Computed values

tantalum on the Ru sublattice at the Σ3 (112)[1-10] symmetric tilt grain boundary in RuAl with the CsCl structure, solute coverage 1.15 atoms/nm² by GGA-PBEsol (remark: not checked against measurements) -> most-stable-site segregation energy, bulk RuAl same-site reference, negative when bound -0.74 eV